NaAgRuBr6 (P-31c), 99Ru Mössbauer spectrum / r²SCAN+rVV10 / δIS (Ru, rel. to Ru metal): -0.53 mm/s / ruthenium nuclear quadrupole coupling e²Qq: 1.39 mm/s / Ru-site Vzz: 18.0 ×10²¹ V/m² / electric field gradient asymmetry η at the ruthenium nucleus: 0.08
B13N2 (#166) / DFT-r2SCAN / log-log slope of magnetic moment versus volume: 0.42 / bulk modulus B: 249 GPa [measured: bulk modulus 200 GPa (300 K, X-ray diffraction equation of state)]
BaLa2FeN4 (#63) / DFT-r2SCAN / K/μ: 2.17 / speed of sound (longitudinal): 5.09 km s⁻¹ / transverse elastic wave velocity vt: 2.72 km s⁻¹ / Debye sound velocity vD: 3.04 km s⁻¹ / θD: 347 K / minimum phonon thermal conductivity: 0.86 W/m·K
Na2Sc2ThTe6 (#12) / r²SCAN+rVV10 / heat of formation: -1.4 eV/atom
Ac4NiGa3O12 (#139) / r²SCAN+U / atomic volume: 12 Å³ per atom
Ca2SnGe (P21/m) / DFT-r2SCAN / shear modulus μ: 31.2 GPa / elastic modulus (E): 76.4 GPa / Poisson's ratio (μ): 0.22 / theoretical density: 4.10 g cm⁻³ / bulk modulus B: 45.9 GPa / universal anisotropy: 0.20
LaPd6Al (#123) / DFT-r2SCAN / real part of the dielectric function at 633 nm: 2.3 / imaginary part of the dielectric function at 633 nm: 27
Sn2GeTe3 (#164) / r²SCAN+rVV10 / electron occupation of the 5s subshell per tellurium atom: 1.8 / Te 5s-band center vs. VBM (occupied states): -11.89 eV / electron occupation of the 5p subshell per tellurium atom: 4.2 / Te 5p-band center vs. VBM (occupied states): -3.46 eV
CaRuO3 (#182) / DFT-r2SCAN / DOS at EF: 0.28 per eV per atom
RhO2 (#205) / DFT-r2SCAN / small-sphere absorption in water over the 400–700 nm range: 11 μm²/μm³ / small-sphere absorption in water over the 700–1350 nm range: 9.9 μm²/μm³
Sc2MnZnC (#123) / DFT-r2SCAN / small-sphere absorption in water over the 400–700 nm range: 17 μm²/μm³ / small-sphere absorption in water over the 700–1350 nm range: 6.0 μm²/μm³
Tl2Pb3I8 (#12) / r²SCAN+rVV10 / E_hull: 41 meV per atom / cohesive energy Ec: 2.67 eV/atom / theoretical density: 5.74 g cm⁻³ / formation energy with SOC: -0.606 eV/atom
Fe2TiAl (P4/mmm) / DFT-r2SCAN / L*: 76 / CIE 1976 a* coordinate: -1 / b* value: 0.00 / CIELAB chroma: 1
La3Ga2Al4 (#12) / DFT-r2SCAN / La 5d partial density of states at the Fermi level per eV per La atom: 0.92 / La 4f partial density of states at the Fermi level per eV per La atom: 0.056 / Ga 4s partial density of states at the Fermi level per eV per Ga atom: 0.010 / Ga 4p partial density of states at the Fermi level per eV per Ga atom: 0.20 / Al 3p partial density of states at the Fermi level per eV per Al atom: 0.25
CuPdTe4 (P2/m) / r²SCAN+rVV10 / absorptive part of the interband relative permittivity at 3 eV: 6.3 / absorptive part of the interband relative permittivity at 5 eV: 5.7
Ba3AlSn2O9 (#164) / DFT-HSE06 / calculated single-spin-channel band gap: 3.77 eV
Sr3Fe2TeO9 (#165) / r²SCAN+U shifted to the HSE06 gap / direct-transition absorption onset at α = 1 × 10⁴ cm⁻¹: 4.15 eV / calculated absorption onset energy minus bandgap: 0.09 eV / direct-transition absorption onset at α = 10 × 10⁴ cm⁻¹: 4.23 eV / α at 589 nm (direct transitions only): 0.00 per μm / maximum theoretical PV efficiency for a 0.5-micrometer-thick absorber (direct absorption only): 0.0 %
Zr4Ta3 (#139) / DFT-r2SCAN / DOS at EF: 1.42 per eV per atom
TlCuMn2Cl8 (#147) / r²SCAN+U+rVV10 / Mn-site Vzz: -1.28 ×10²¹ V/m² / electric field gradient asymmetry η at the manganese nucleus: 0.00 / absolute value of eQV_zz/h at the manganese nucleus: 10.2 MHz / highest Mn NQR frequency: 3.06 MHz
C14H13ClO4 (#2) / r²SCAN+rVV10 / atomic volume: 10 Å³ per atom
LaCe2YN4 (#10) / DFT-r2SCAN / calculated band-gap energy: 0.0 eV
Rb2GaNpCl6 (#2) / r²SCAN+rVV10 shifted to the HSE06 gap / n(0): 1.72 / high-frequency dielectric constant: 2.95 / real part of the complex refractive index at 589 nm: 1.75 / Δn (long-wavelength limit): 0.032 / birefringence (λ = 589 nm): 0.038 / Abbe value: 30
BaSrAl2 (#38) / DFT-r2SCAN / L*: 70 / CIE 1976 a* coordinate: -1 / b* value: 1 / CIELAB chroma: 1
Zr2Pd9Ge (P4/mmm) / DFT-r2SCAN / heat of formation: -0.7 eV/atom